Simulation summary

Compound	Symmetry	System	Theory	Remark	Result
DyAl₃Cl₁₂	P3₁12	O on the Cl site, Wyckoff site 6c, atomic coordinates 0.28, 0.13, 0.38	r2SCAN+rVV10 with HSE06 band edges	-	zero phonon line (electron capture at charge 0) 4.47 eV; relaxation energy (electron capture at charge 0) 1.32 eV; mean phonon energy (electron capture at charge 0) 38 meV; lower bound on the Huang Rhys factor (electron capture at charge 0) 35.1; classical barrier to nonradiative capture (electron capture at charge 0) 1.88 eV; emission peak if radiative (electron capture at charge 0) 3.15 eV
(011)-oriented SrFe₂OS₂ surface	Pmmn	terminated by FeS₂ over Sr	DFT-r2SCAN	-	outer atoms move out from slab middle (Fe) -0.17 Å
hexagonal La2O3	P-3m1	Hf on La's site next to N on O's site	DFT-r2SCAN	-	binding energy (positive if they attract) (Hf_La(+1) + N_O(-1) → Hf_La–N_O(0)) 0.50 eV
Tb₃CuSnS₇	P6₃	N on the S site, 2b site (1/3, 2/3, 0.81)	r2SCAN with HSE06 band edges	further charges may be stable	emission width at 300 K (electron capture at charge 0) 0.37 eV